Formula  Symmetry  System  Theory  Remark  Result
amorphous InGaZnO4 (cooled at 270 K/ps)  -  In atom (bonded to 5 O and 1 H; to 6 O without the defect; 2.02 Å from the defect) at an O vacancy with one H 3.6 Å away (charge -1; as H on metal; the missing O was bonded to 2 In and 1 Ga; the metals nearest to the vacant site are Zn at 1.5 Å, In at 1.9 Å, Zn at 2.1 Å, Zn at 2.6 Å and Ga at 3.0 Å)  DFT (r2SCAN)  such values missed their lab check, which had only other elements; a learned potential made the glass; metals trap two of the electrons, and in HSE06 such forms are almost never as stable as charge +1; includes a lasting rearrangement of the glass  quadrupole coupling C_Q of ¹¹⁵In 190 MHz; field-gradient asymmetry η 0.71
Cu (copper)  Fm-3m, #225  interstitial C paired with Ir substituting for Cu, 108-site supercell  RPBE on rescaled r2SCAN geometries  not checked against measurements  binding energy (of the most stable configuration found, positive if they attract) 0.562 eV
a single Pt adatom at a close-packed step of Au(100)  -  -  transition-state theory on RPBE with r2SCAN+rVV10's prefactor  the same calculation in r2SCAN+rVV10 missed its lab check on barriers; the adatom is metastable, as it's lower once it enters or rearranges the surface  rate per path of hopping on the terrace (25 °C) 7.5e-06 s⁻¹; rate per path of hopping on the terrace (100 °C) 0.025 s⁻¹; rate per path of hopping on the terrace (250 °C) 250 s⁻¹; rate per path of hopping on the terrace (400 °C) 42000 s⁻¹
wurtzite BeO  P63mc  interstitial Au, with the pure elements as reservoirs  hybrid DFT (HSE06)  a lower state may be missing; not checked against measurements  formation energy with Fermi level at valence band top (charge 0) 13.48 eV; formation energy with Fermi level at valence band top (charge -1) 19.37 eV
bare anatase TiO2(101)  -  surface Ti atom (bonded to 5 O, and to S of the adsorbate; 0.8 Å below the adsorbate-free surface's top heavy atom) beside intact adsorbed MeSH, coverage 0.86 per nm²  r2SCAN on r2SCAN+rVV10 geometries  -  Bader charge of Ti (ground state) 2.26 e; Bader charge of Ti (with the core hole, counting its charge) 2.05 e
gas-phase conversion of Sn(CH3O)3(CH3) to Sn(CH3O)4 via protonolysis by CH3OH with release of CH4  -  -  PBE0-D3(BJ)//ωB97X-D3(BJ)  the same calculation in ωB97M-V missed its lab check on activation energies  activation enthalpy at 298 K (from separated reactants, singlet path) 114.4 kJ/mol
SiCHCH2(ads) → CH2CH(ads) + Si(ads) on Al/Cu-terminated θ-CuAl2(101)  -  -  optB88-vdW//rev-vdW-DF2  not checked against measurements  reaction energy (each species adsorbed separately) -0.15 eV
wurtzite ZnO with Li on 16.7% of the cation sites and Ga on 16.7% of the cation sites  -  stress-free, one quasi-random Zn32Li8Ga8O48 cell, lowest unconstrained path found for polarization reversal in 48 formula units  HSE06 on r2SCAN+rVV10 geometries  -  calculated band gap (at the transition state) 2.36 eV
Zn/Hf co-doped zinc-blende Al0.75Sc0.25N (2.08% Zn and 2.08% Hf, as fractions of cation sites)  -  stress-free, one quasi-random Al34Sc12HfZnN48 cell  DFT (PBEsol)  not checked against measurements  energy relative to the wurtzite phase 98.3 meV per formula unit
amorphous Al2O3 with 7.2 OH per nm²  -  C atom (in a molecule with no bond to the surface; bonded to H, 2 C and Mo; one of 12 alike) of intact adsorbed Mo(C6H6)2, coverage 0.90 per nm²  HSE06 ΔSCF on r2SCAN+rVV10 geometries  not checked against measurements; one small patch, and a learned potential made the glass; the surface is metastable, as it has a lower form  core-level C 1s binding-energy shift (relative to C bonded to H, 2 C and Mo in gaseous Mo(C6H6)2) -0.70 eV
EtOH adsorbed on hydroxylated tetragonal SrTiO3(001), SrO-ended, with 3.3 OH that bridge two Sr and 3.3 lattice OH per nm²  -  coverage 0.83 per nm², intact  r2SCAN+rVV10  not checked against measurements; the real surface's reconstruction is left out; the surface is metastable, as it has a lower form; at best metastable, as a reacted form is lower in r2SCAN+rVV10  adsorption energy (negative if bound) -1.13 eV
hexagonal La2O3  P-3m1  Cr on La's site, net spin 2 μB at charge +1 and 3 μB at charge 0  HISS + one-dimensional multiphonon theory with HSE06 coupling  from an extrapolated curve; other routes probably dominate; such values missed their lab check badly, and real capture can be far faster  direct multiphonon capture cross-section at 300 K (electron capture at charge +1) 3e-16 cm²
wurtzite AlN  P63mc  Ti on Al's site next to interstitial H, charge -1, spin 1/2, about Cs symmetry, nucleus: Al with 4 N at 1.85 to 1.91 Å, 3.25 Å from the atom with the most spin, mean of 2 alike  PBEsol on HSE06 geometries  -  quadrupole coupling eQVzz/h of ²⁷Al -3.21 MHz; net spin on the atom (in its Voronoi cell) 0.005 electrons
quartz (silicon(IV) oxide)  P3221, #154  S replacing O paired with an O monovacancy, charge +1, spin 1/2, about C1 symmetry, nucleus: O with 2 Si at 1.61 to 1.63 Å, 1.63 Å from the atom with the most spin  hybrid DFT (HSE06)  this charge is never the stable one  isotropic ¹⁷O hyperfine coupling a -35.8 MHz; axial ¹⁷O hyperfine coupling b (A∥ = a + 2b) -11.8 MHz; quadrupole coupling eQVzz/h of ¹⁷O -4.83 MHz; field-gradient asymmetry η 0.50; net spin on the atom (in its Voronoi cell) 0.067 electrons; net s spin on the atom (in its PAW sphere) 0.004 electrons
Al(N(CH3)2)Cp adsorbed on Al/Ru-terminated RuAl(110)  -  -  rev-vdW-DF2  an adsorbate's ring lies on the surface, and has nearly left its metal; some starts fell apart, so it may be short-lived  Al-C bond length within the adsorbate 2.07 Å; longest C-C bond length within the adsorbate 1.53 Å
ordered Hf0.5Zr0.5O2  Pc, #7  Ti replacing Hf paired with Y replacing Zr, polar orthorhombic phase, Hf and Zr in alternate (001) planes, charge 0, spin 1/2, about C1 symmetry, nucleus: Ti with 7 O at 1.93 to 2.29 Å, part of the defect, 2.03 Å from the atom with the most spin  PBEsol on HSE06 geometries  not checked against measurements; a lower, rearranged state exists  quadrupole coupling eQVzz/h of ⁴⁷Ti 34.2 MHz